When the neutral Cl_i defect in monoclinic RbKTl2Cl4 in P2/m (32-atom host supercell, chemical potentials taken from the elemental phases) is calculated with DFT (r2SCAN), the formation enthalpy is 0.82 eV.
We ran hybrid DFT (HSE06) on LiBa3SrBi3O12 in R-3m and found that its E_f is -1.83 eV/atom.
When a film, in (001) orientation, of Ir2O2F3 (with a thickness of about 11 Å, orientation given in the ordered crystal's own axes) is calculated with DFT (LDA), the work function is 6.45 eV.
When the (010) surface of AgTl3Te2 in P21/c (11.1 Å film) is calculated with hybrid DFT (HSE06) (remark: doubtful: differences from other cells or methods may come from unequal k-meshes, smearings or other settings), the theoretical Eg^dir is 1.367 eV.
When the Sc_Sn defect in stannite Cu2HgSnTe4 (sublattice concentration 1/4) is calculated with DFT (r2SCAN), the substitution energy is -2.00 eV.
When the (11-20) surface of ZrAuGa in P63mc (8.7 Å film) is calculated with DFT (r2SCAN), the work function is 4.54 eV.
When hexagonal Mg3Y3ZnSi2 in P-62m is calculated with DFT-PBEsol, the electronic DOS in a window of about ±0.4 eV centered on the Fermi energy is 0.463 states/eV per atom.
We ran DFT-PBEsol on the Rb_Ba defect in orthorhombic BaPtAuAs2 in Cmme (sublattice concentration 1/6) and found that its electronic DOS in a window of about ±0.4 eV centered on the Fermi energy is 0.315 states/eV per atom.